DFT results

Within rVV10, SiH3Cl in Cmc21 (at 4 GPa) is found to have a volume of 12.5 Å³ per atom.

Within r2SCAN, HfScN2 in R-3m, #166 is found to have a density of states within about 0.2 eV of the Fermi level of 0.222 states/eV per atom, a mean Fermi velocity of 8.804 10⁵ m/s, a Drude plasma energy (mean over directions) of 6.772 eV, a Drude plasma energy (in the basal plane) of 6.752 eV, a Drude plasma energy (along c) of 6.812 eV and a resistivity times mean free path, ρλ (mean over directions) of 10.44 10⁻¹⁶ Ω m².

Within MACE-MPA-0 (machine-learned potential), Pb2Hg3Cs2S8 in P-1, #2 is found to have a lowest optical phonon at the zone centre (negative if imaginary) of 21.60 cm⁻¹.

InGa3N2As2 in R3m was studied in HSE06, where its energy of formation equals 0.06 eV per atom.

Cd4Hg2SeTe5 in P3m1, #156 was studied in PBEsol, where its lowest optical phonon at the zone centre (negative if imaginary) equals 14.65 cm⁻¹, its mean lattice thermal conductivity at 300 K equals 1.701 W/(m K) and its mean lattice thermal conductivity at 300 K with a single isotope of each element equals 1.715 W/(m K).

ZnCN2 in R-3m was studied in RPA@r2SCAN, where its energy of formation equals -0.01 eV per atom.

TaMg2N3 in C2/c, #15 was studied in optB86b-vdW, where its hole mass (harmonic mean over directions) equals 0.604 m_e.

Within r2SCAN, ZnAuNiY in R3m, #160 (on the lattice of YNiCuZn) (remark: without LO-TO splitting) is found to have a top optical phonon of 257 cm⁻¹.